Simulation summary

At the MACE-MPA-0 (machine-learned potential) level, NiIr2Ba (R3m, #160) shows a ΔEf of -0.13 eV per atom. According to SevenNet-l3i5 (machine-learned potential), NiRu3Mo2 (P-6m2, #187) has a softest optical mode frequency at q = 0 (negative if unstable) of 40.48 cm⁻¹. According to optB88-vdW, VCu2S4 (P-42m, #111) has a mean atomic volume of 21.1 Å^3/atom. According to HSE, Na3BrF2 (P-3m1, #164) has a softest optical mode frequency at q = 0 (negative if unstable) of 80.61 cm⁻¹. According to optB88-vdW, Ni2Ir3La (P6/mmm, #191) has a ΔEf of -0.48 eV per atom. According to PBEsol+DMFT, Mn4PdCo3 (Im-3m, #229) (lattice fixed to that of Co3NiMn4) has a highest long-lived on-site d-electron moment in the paramagnetic (PM) phase of 3.402 μB and a max. instantaneous d moment of 3.587 μB. According to PET-OMAD-S (machine-learned potential), PtAgCu (I4mm) has a ΔEf of -0.02 eV per atom. According to PBEsol+D3(BJ), CdZnK2STe2 (Cm, #8) has a ΔEf of -0.79 eV per atom. At the HSE level, BaSi2 (P6/mmm) shows a softest optical mode frequency at q = 0 (negative if unstable) of -118.3 cm⁻¹. At the r2SCAN+D3(BJ) level, Pb2ZnMgBr8 (C2/m, #12) (-1.5% strain applied along the [010] axis) shows a strain energy Es of 0.827 meV/atom and a stress along the uniaxial loading direction (positive for tension) of -0.587 GPa. At the SevenNet-0 (machine-learned potential) level, Zr4O2SbS (P-6m2, #187) shows a bulk modulus K of 145 GPa. According to r²SCAN, ScYO4 (Cm, #8) (-1% (010) biaxial strain) has a theoretical minimum vertical band gap of 4.246 eV.